Computed values

VBSe in R-3m by MACE-MPA-0 (machine-learned potential) (remark: doubtful: it includes the strain energy of another functional's geometry) → ΔEf -0.67 eV atom⁻¹
SrAuBi in I41md by DFT-PBEsol → ΔEf -0.65 eV atom⁻¹
Be2CuGaTe4 in I-42m by DFT-PBEsol → ΔEf -0.27 eV atom⁻¹
Ba2Zn2Ge in C2/c by DFT-r2SCAN → ΔEf -0.31 eV atom⁻¹
Y2Sc2BiTe3 in Cmmm by BEEF-vdW → ΔEf -1.04 eV atom⁻¹
MoIrNi in P2_1/m by optB88-vdW (remark: doubtful: it includes the strain energy of another functional's geometry) → ΔEf -0.24 eV atom⁻¹
Ti3Fe2Pt in P4/mmm by OFR2 → ΔEf -0.55 eV atom⁻¹
Cu2GeSSe2 in Cmc2_1 by DFT-PBEsol → ΔEf -0.25 eV atom⁻¹